Calculated properties

the aqueous half-reaction [WF5(OH)] + H⁺ + e⁻ ⇌ [WF5(H2O)] was studied in ωB97M-V/SMD//B3LYP-D4 with no outer waters (remark: this method missed its lab check; the method's mean absolute error on like measurements is 0.49 V), where its standard potential E° vs. SHE equals 0.17 V.
Within PBE0-D3(BJ)/SMD//B3LYP-D4 with no outer waters and a literature proton hydration energy, the aqueous redox couple [Cu(C6H5O3)(H2O)4]⁺/[Cu(C6H5O3)(H2O)], written as [Cu(C6H5O3)(H2O)4]⁺ + e⁻ ⇌ [Cu(C6H5O3)(H2O)] + 3 H2O (ligand, in any protonation state: maltolate) (remark: the same calculation in ωB97M-V/SMD missed its lab check; the method's mean absolute error on like measurements is 0.38 V) is found to have a standard potential E° vs. SHE of 0.11 V.